Simulation summary

Calculations on CaI6Pu (R-3) with r2SCAN+rVV10 yield a m(Pu) of 4.36 μB and a m(I) of -0.07 μB.
Calculations on EuNaO6Ti2 (Pmn21) with r²SCAN yield a m(Eu) of 5.99 μB.
Calculations on CoInPaS3 (Cmcm) with r²SCAN yield a m(Co) of 1.70 μB and a m(Pa) of -0.52 μB.
With r²SCAN, we obtain for AlHf2Mn2 (P4/mbm) a m(Hf) of -0.26 μB and a m(Mn) of 3.08 μB.